First-principles data

Calculations on AlB₅P₅As [Pm] (-1% [010] uniaxial strain) with HISS yield an atomic volume of 13.0 A^3/atom.
With HSE06, we obtain for HfTaV₄ [F4̄3m] (remark: without LO-TO splitting) a highest Γ-point phonon frequency of 235 1/cm.
With SOGGA, we obtain for ordered Sn₀.₆₂₅Si₀.₃₇₅ [P4̄3m] a formation enthalpy of 0.13 eV per atom.
With HSE06, we obtain for CaYPd2 [P4/mmm] a wavenumber of the lowest-lying optical phonon at the Brillouin zone centre (negative if imaginary) of 83.24 1/cm.
Calculations on Ga₂InN₂Sb [Cm] with PBEsol yield a ⟨d⟩ from the In site to its 3 NNs of 2.233 Å.
Calculations on BeCuGaSe₃ [Cm] with r2SCAN+SOC yield an electron band mass of 0.16 m_0.
With r²SCAN, we obtain for AuCoSe₂ [P6₃/mmc] (remark: without LO-TO splitting) a highest Γ-point phonon frequency of 322 1/cm.
Calculations on CdHg₂Zn₂Te₅ [R3m] (fixed MgHg₂Zn₂Te₅ cell) with PBE0-1/3 yield a calculated lowest direct bandgap of 2.064 eV.
Calculations on Heusler HfAu₂In with HSE06 (remark: doubtful) yield a mean carrier speed at the Fermi energy of 9.718 10⁵ m/s.
Calculations on Ta2NbB6 [P6/mmm] with PBEsol yield a calculated band-gap energy of 0.00 eV.
Calculations on tetragonal rutile VO₂ (+1.5% biaxial strain in (110), no Poisson relaxation) with r²SCAN yield a magnetic moment of 0.33 μB/atom.
With HISS, we obtain for HfTiSi [P4/nmm] a bulk modulus of 153 GPa.